Compound & Symmetry & Method & V/N [A^3/atom] \\
\hline
Ag2CuGeTe4 & I-4 & r2SCAN+rVV10 & 28.8 \\
Sc4Pt2AgAu & R-3m & DFT (r2SCAN) & 18.6 \\